DFT results

ZnInAlS₄ (#82)
functional: r²SCAN+rVV10
mass density: 3.57 g/cc
energy relative to the most stable decomposition products: 22 meV/atom
cohesive energy: 3.91 eV atom⁻¹

La3CoZn (P21/m)
functional: r²SCAN
mass density: 6.45 g/cc
energy relative to the most stable decomposition products: 82 meV/atom
cohesive energy: 3.69 eV atom⁻¹
DOS at the Fermi level: 0.77 per eV per atom

Ce₂ZnBi₄ (#115)
functional: r²SCAN
mass density: 9.30 g/cc
energy relative to the most stable decomposition products: 4 meV/atom
cohesive energy: 3.33 eV atom⁻¹
DOS at the Fermi level: 0.40 per eV per atom

LaCdGa (#12)
functional: r²SCAN
mass density: 7.11 g/cc
energy relative to the most stable decomposition products: 34 meV/atom
cohesive energy: 3.20 eV atom⁻¹
DOS at the Fermi level: 0.50 per eV per atom

MnCo₃Si₄ (#146)
functional: r²SCAN
mass density: 6.61 g/cc
energy relative to the most stable decomposition products: 32 meV/atom
cohesive energy: 4.93 eV atom⁻¹

Ag₂CdSiS₄ (#7)
functional: r²SCAN+rVV10
mass density: 4.58 g/cc
energy relative to the most stable decomposition products: -10 meV/atom
cohesive energy: 3.65 eV atom⁻¹

Ca₅Sn₃H (#140)
functional: r²SCAN
mass density: 3.72 g/cc
energy relative to the most stable decomposition products: -14 meV/atom
cohesive energy: 3.27 eV atom⁻¹
DOS at the Fermi level: 0.64 per eV per atom

Ca₃AlSb₃ (#62)
functional: r²SCAN
mass density: 4.09 g/cc
energy relative to the most stable decomposition products: -16 meV/atom
cohesive energy: 3.52 eV atom⁻¹
expt.: density 4.14 g/cm³ (theoretical density from unit cell)